Calculated properties

We ran optB88-vdW//r²SCAN+rVV10 on the reaction SiMe3Cl → SiMe3* + Cl* (SiMe3Cl = chlorotrimethylsilane) on bare (100) face of TiN (1.16 nm² cell) (remark: r2SCAN+rVV10 missed its lab check on barriers; its electronic state is in doubt) and found that its activation energy from the adsorbed state is 0.88 eV and its transition-state energy referenced to the reactants at infinite separation is 0.17 eV.
We ran r2SCAN on (N2)_i in amorphous In–Ga–Zn–O (In:Ga:Zn = 3:2:1) (charge 0, as an N2 molecule, with N bonded to no metal, and N bonded to no metal) (remark: a learned potential made the glass) and found that its N–N bond distance is 1.096 Å, its highest harmonic frequency from a partial Hessian of the defect atoms only is 2352 cm-1 and its ⟨q_Bader⟩ of those N atoms is -0.06 e.
When SiHOCH(CH2N(CH3)2)(CH3) adsorbed on Ni/Si-terminated NiSi(010) (axes b < a < c) is calculated with rev-vdW-DF2, the shortest N–Si bond length between adsorbate and surface is 2.14 Å, the nearest-neighbor distance from adsorbate Si to surface Si is 2.35 Å, the intramolecular C–C bond length of the adsorbed species is 1.52 Å, the longest intra-adsorbate C-N bond length is 1.51 Å, the d(C–O) in the adsorbate is 1.42 Å and the d(O–Si) in the adsorbate is 1.69 Å.
We ran transition-state theory on PBE0-D3(BJ) on the gas-phase reaction TeHPh → Te + C6H6 (remark: not checked against measurements; the products need a change of spin) and found that its log10[k∞(200 °C)/s⁻¹] is -1.3, its log10[k∞(300 °C)/s⁻¹] is 1.2 and its log10[k∞(400 °C)/s⁻¹] is 2.9.
When nickel replacing tungsten at the 71-degree mixed (1/2)⟨111⟩ dislocation in W (Im-3m) (Burgers vector 1/2⟨111⟩, line along ⟨111⟩, glide plane (110), one defect per 8.2 Å of line) is calculated with PBEsol (remark: the same calculation in r2SCAN missed its lab check), the Eb to the dislocation, positive if attractive is 1.65 eV.
When one CO molecule in porous OSG (SiCOH) network of composition Si27C18O45H54 with three Si atoms for every two methyl groups (at one cell's bottleneck, centred 2.83 Å from the nearest atom of the undisturbed glass, closest contact C to H 2.77 Å) is calculated with rev-vdW-DF2 on r²SCAN+rVV10 geometries (remark: not checked against measurements; the glass is a bond-switching model; the top is approximate, as no saddle converged), the energy barrier for permeation from the gas phase to the highest saddle point on the most favourable path through the glass is -0.16 eV and the activation energy for diffusion, from the most stable site to the top of the easiest path through the glass is 0.11 eV.
We ran PBEsol ΔSCF on r²SCAN+rVV10 geometries on a surface Ru atom (bonded to 6 Al and 4 Ru, and to C and W of the adsorbate; 0.1 Å above the adsorbate-free surface's top heavy atom; one of 2 alike) beside reacted W(CO)6 (split into C4O4W (on Al and Ru) and 2 × CO (on Ru)) on bare RuAl(110) (coverage 1.00 per nm²) (remark: its lab check passed, but had no case like this; its calibration, in a metal, may not carry over; other products may be lower) and found that its EB(Ru 3d5/2) (EF = 0, calibrated to one experimental line) is 279.13 eV.
We ran transition-state theory on rev-vdW-DF2//r²SCAN+rVV10 on TaCl5 adsorbed on methylated amorphous SiO2 (a model of SiOCH), with 2.8 Si-CH3 and 1.4 OH per nm² (1.45 nm² cell) (remark: not checked against measurements; one patch of a glass that a learned potential made; the slab may have a lower form) and found that its Arrhenius E_des for intact molecular desorption at 250 °C is 0.69 eV, its common logarithm of k_des in s⁻¹ for the molecularly adsorbed species leaving intact at 150 °C is 9.3, its common logarithm of k_des in s⁻¹ for the molecularly adsorbed species leaving intact at 250 °C is 10.9, its common logarithm of k_des in s⁻¹ for the molecularly adsorbed species leaving intact at 350 °C is 12.0 and its common logarithm of k_des in s⁻¹ for the molecularly adsorbed species leaving intact at 450 °C is 12.7.
When a surface Al atom (bonded to 3 N, and to O of the adsorbate; level with the adsorbate-free surface's top heavy atom) beside intact adsorbed CO2 on bare AlN(10-10) (coverage 1.08 per nm²) is calculated with r²SCAN ΔSCF on r²SCAN+rVV10 geometries (remark: its lab check passed, but had no case like this), the XPS chemical shift of Al 2p3/2 from the substrate component is 1.61 eV, the Al 2p3/2 XPS shift due to initial-state effects, measured from the substrate's own peak is 1.37 eV and the Al 2p3/2 final-state shift vs. the substrate line is 0.24 eV.
We ran HSE06 on r²SCAN geometries on an O atom (bonded to 3 In and 1 Zn; 3.74 Å from the defect) at interstitial H (charge -1; as a hydroxyl; nearest metals Zn at 2.5 Å, In at 2.6 Å, In at 2.6 Å, In at 3.0 Å and In at 3.3 Å) in a-In–Ga–Zn–O with cation ratio In:Ga:Zn = 10:1:1 (remark: such values missed their lab check; a learned potential made the glass; it may ionize in a larger cell; metals trap two of the electrons, and in HSE06 such forms are almost never as stable as charge +1) and found that its C_Q (e²qQ/h) of ¹⁷O is -2.98 MHz.
When the reaction Cu(hfac)2* + 2 H* (on O) → Cu vacancy holding 2 H + Cu(hfac)2(g) at a top Cu atom (originally bonded to 3 O) on CuO (111) surface, no adsorbates (1.39 nm² cell) is calculated with rev-vdW-DF2//r²SCAN+rVV10 (remark: not checked against measurements; a state may be metastable; another spin state is close in energy; crowded by its periodic images; its electronic state is in doubt; r2SCAN+rVV10 distorts this crystal's cell), the desorption energy (E_des) of the etch product is 1.72 eV.
We ran PBEsol ΔSCF on r²SCAN+rVV10 geometries on a C atom (in C4H10AlO; bonded to 3 H and C; one of 2 alike) of the adsorbed product of the step N-H* + AlMe2(OiPr) → N-AlMe(OiPr)* + CH4 on Si3N4(0001) (β phase, NH2: 6.0 nm⁻², NH: 6.0 nm⁻²) (coverage 0.67 per nm²) (remark: its lab check passed, but had no case like this; the product may have lower forms) and found that its C 1s binding energy (referenced to the vacuum level of the adsorbate-free surface, calibrated to one measured line) is 288.70 eV.
We ran rev-vdW-DF2 on the Mg_Ni substitutional defect 0.7 Å beneath the Ni-terminated (100) surface of δ-Ni2Si (axes b < a < c, Mg relaxes off the site) and found that its Mg z-coordinate relative to the top atoms of the clean slab (positive towards vacuum) is 0.60 Å, its off-center displacement of Mg is 1.28 Å, its nearest Mg–Ni separation is 2.59 Å, its nearest Mg–Si separation is 2.60 Å, its Bader charge on Mg is 1.29 e and its maximum host-atom displacement Δr_max is 0.18 Å.
When Zr_{Cd} in wurtzite CdS is calculated with HSE06, the nearest-neighbour Zr–S distance, charge state +2 is 2.42 Å, the off-center displacement of Zr (charge state +2) is 0.04 Å, the nearest-neighbour Zr–S distance, charge state +1 is 2.48 Å and the off-center displacement of Zr (charge state +1) is 0.07 Å.
When an isolated neutral Cl–Br atom pair (lowest electronic state found, relative to the separate atoms) is calculated with scalar-relativistic Hartree-Fock (remark: not checked against measurements), the interaction energy at a separation of 0.2 Å is 11033.4 eV, the interaction energy at a separation of 0.25 Å is 6762.4 eV, the interaction energy at a separation of 0.3 Å is 4391.7 eV, the interaction energy at a separation of 0.35 Å is 3014.1 eV, the interaction energy at a separation of 0.4 Å is 2170.2 eV and the interaction energy at a separation of 0.45 Å is 1605.3 eV.
We ran r²SCAN ΔSCF on r²SCAN+rVV10 geometries on a Mo atom (bonded to 2 O and 2 Cl, and to Ge of the surface) of intact adsorbed MoO2Cl2 on bare Ge(100) in the p(2×2) buckled-dimer reconstruction (coverage 0.78 per nm²) (remark: its lab check passed, but had no case like this; its calibration, in a metal, may not carry over; less sure, as electrons probably drifted into a level that the hole pulls down; less sure for a transition metal in a compound) and found that its Mo 3d5/2 binding energy (referenced to the vacuum level of the adsorbate-free surface, calibrated to one measured line) is 235.40 eV.
We ran PBEsol + Landauer transport on the asymmetric 68° grain boundary (1 -3 10)/(1 -1 -6) in Os2Al3-type Ru2Al3 (remark: the same calculation in r2SCAN missed its lab check on pure metals' clean boundaries; a lower structure may exist; a form of nearly equal energy has another resistance) and found that its area-specific resistance is 2.72 fΩ m², its mean electron reflectivity seen from the (1 -3 10) grain is 55.3 %, its mean electron reflectivity seen from the (1 -1 -6) grain is 54.4 % and its Landauer conductance per unit cross-sectional area is 0.2018 ×10¹⁵ S/m².
We ran r²SCAN molecular dynamics on the recoil ejection of Al from the surface of bare Al(100) (kick 25° from the outward normal at a random open azimuth to the Al atom, which has 8 Al-Al bonds to the surface and is outermost, 1.27 nm² cell at 0 K, one trajectory after a recoil of 5.666 eV) and found that its maximum attractive force on the departing Al atom is 1.20 eV/Å, its aluminum height increase Δh at peak force is 2.79 Å, its exit angle relative to the surface normal as the aluminum breaks free is 62 °, its lateral kinetic energy of the Al atom as it clears the surface is 1.25 eV, its total kinetic energy of the slab atoms at the moment the Al comes clear is 0.08 eV and its displacement of the most displaced slab atom as the aluminum atom clears the surface is 0.34 Å.
When Re_{In} in zincblende InP (F-43m) is calculated with HSE06 (remark: spin-orbit coupling matters here, and is left out; less sure for a partly filled d or f shell; a charge may not be stable), the (+2/+1) defect level above the top of the valence band is 0.15 eV and the (+2/+1) defect level below the bottom of the conduction band is 1.27 eV.
When Zr on Hf's site next to a vacancy of O in monoclinic HfO2 (P21/c) (on the O site with 4 Hf neighbours at a mean 2.20 Å, net spin 1 μB at charge -1 and 0 μB at charge -2) is calculated with HSE06 (remark: the spin is unsure), the configuration-coordinate difference ΔQ between the q = -1 and q = -2 equilibrium geometries is 1.92 amu^½ Å and the max. atomic displacement, -1/-2 is 0.09 Å.
We ran rev-vdW-DF2 with HSE06 band edges on Nb_{Ti} in cubic perovskite TiSrO3 (with the pure elements as reservoirs) (remark: not checked against measurements) and found that its formation energy ΔEf with the Fermi level at the center of the bandgap is 0.09 eV and its lowest-formation-energy charge state at midgap is 1 e.
We ran ωB97M-V/SMD//B3LYP-D4 on the first transition state in the aqueous cleavage of the Si-O bond of Si(OSiH3)2(CH3)-OSiH3 (a cluster model of a low-k organosilicate) by H2F3⁻ (3 further explicit waters, etchant at 1 mol/L, associative path; at this point: Si-F forms) and found that its WBI(Si–O_leaving) is 0.71, its IAO net charge q(Si) of the central atom is 1.79 e, its intrinsic atomic orbital (IAO) charge of the departing oxygen is -1.00 e and its WBI(Si–F, forming) is 0.20.
We ran optB88-vdW//rev-vdW-DF2 on the reaction MoO2Br2* + SiH3* → MoO2Br* + SiH3Br* on Mo(110) (remark: the same calculation in rev-vdW-DF2 missed its lab check; a much lower path may exist; only an estimate, as no saddle converged; further bonds break past the saddle) and found that its Ea relative to separately adsorbed reactants is 4.48 eV.
We ran transition-state theory on HSE06-D3(BJ)//r²SCAN+rVV10 on the reaction [C6H5S]* + MoCl5 → Cl* + [C6H5S]MoCl4 at a full inhibitor layer of benzenethiol (bound by PhSH + OH* → C6H5S* + H2O; 2.7 per nm²) on amorphous Al2O3 surface bearing 7.2 OH groups per nm² (1.11 nm² cell, gas at 10 Pa) (remark: not checked against measurements; in the adsorbed product the ligand only bridges to the surface; one patch of a glass that a learned potential made; the slab has a lower form; with estimated vibrations) and found that its common logarithm of k_des in s⁻¹ for the volatile product at 400 °C is 12.5.
We ran PBEsol on the band of the antisymmetric deformation of CH3 bonded to Si (2 modes per cell) at the reacting site after the step SiH3CH3(g) → SiH2CH3* + H* (at the two atoms of one dimer (bare Ge and bare Ge)) on otherwise H-covered Si(001)-2×1 (2.4 nm² cell) (remark: not checked against measurements; the product may have lower forms) and found that its IR intensity per cell from the dynamic dipole normal to the surface is 5.5 km/mol.
When the reaction InCl3(g) + SiH2Cl2(g) → In(SiHCl2)Cl2(g) + HCl(g) is calculated with transition-state theory with Eckart tunneling on ωB97M-V//ωB97X-D3(BJ) (remark: not checked against measurements), the common logarithm of the high-pressure limiting rate coefficient in cm³ molecule⁻¹ s⁻¹ at 100 °C is -36.3, the common logarithm of the high-pressure limiting rate coefficient in cm³ molecule⁻¹ s⁻¹ at 200 °C is -31.7, the common logarithm of the high-pressure limiting rate coefficient in cm³ molecule⁻¹ s⁻¹ at 300 °C is -28.7 and the common logarithm of the high-pressure limiting rate coefficient in cm³ molecule⁻¹ s⁻¹ at 400 °C is -26.5.
When CH2C(C)CH2 adsorbed on Ru(10-15) is calculated with rev-vdW-DF2, the Bader net charge Q_ads is -0.76 e, the ΔΦ_ads at an area of 1.35 nm² per adsorbate is -0.21 eV and the top harmonic vibrational frequency of the adsorbed species is 3060 cm-1.
We ran RPBE on rescaled r²SCAN geometries on an isolated [100] nanowire with a diameter of 0.63 nm, made of ZrN (Fm-3m) (12 atoms per repeat, as Zr6N6) (remark: this method missed its lab check on elements' work functions) and found that its Φ is 2.44 eV.
We ran ωB97M-V/SMD//B3LYP-D4 on the wet-etch reaction in which aqueous F⁻ breaks the Si-Si bond of silicon modeled as a SiH2(SiH3)-SiH3 cluster (1 further explicit water, etchant at 1 mol/L, associative path) (remark: this method missed its lab check; rough, as its top isn't a saddle; with so few waters the separated reactants lie too high, so the etchant seems too reactive) and found that its Δ‡G at 25 °C (greatest increase from the reactants or any preceding local minimum) is 57.0 kJ mol⁻¹, its log10(k_Eyring/s⁻¹) per bond at 25 °C with 1 mol/L etchant is 2.8 and its log_10 of the second-order transition-state theory rate constant per bond in M⁻¹ s⁻¹ (25 °C, dilute limit) is 2.8.
We ran optB88-vdW//rev-vdW-DF2 on the reaction Al(CH3CH(CH2)CH3)2* + Co(tmeda)Cl2* → Al(CH3CH(CH2)CH3)2Cl* + Co(tmeda)Cl* on Al/Co-terminated CoAl(110) (tmeda: tetramethylethylenediamine) (remark: this method puts whole depositions too far uphill) and found that its reaction energy at infinite separation of the adsorbed species is -0.64 eV.
When planar-constrained hexagonal h-GaN with 8.33% of the cations replaced by Lu (clamped to the wurtzite phase's (0001) plane at -3% biaxial strain, one quasi-random Ga44Lu4N48 cell) is calculated with HSE06 on r²SCAN+rVV10 geometries (remark: this method missed its lab check), the computed bandgap energy (counting any defect levels) is 2.61 eV.
We ran r²SCAN+rVV10 on the reaction B-N + NH3 → B-NH2 + H-N of one molecule with one B-N bond in sp²-bonded amorphous BN (at one 1.47 Å bond picked as typical, with the attacked B bonded to 3 N, and the leaving N to 3 B at angles of 110° and 122° to the bond, with the molecule beside it, before it reacts) (remark: the glass is a bond-switching model; other bonds change too) and found that its distance between the attacked B and the leaving N is 1.48 Å, its d(B–N) between the attacked atom and the N from the molecule is 3.52 Å, its separation of the migrating hydrogen from the molecule-derived nitrogen is 1.03 Å and its N(leaving)–H(transferred) distance is 3.97 Å.